DFT results

With PBEsol, we obtain for Cu2ZnSnSeSTe2 (space group Cm) a ΔH_mix relative to Cu2ZnSnSe2Te2 (Fmm2) and Cu2ZnSnS2Te2 (Fmm2) of -1.886 meV atom⁻¹.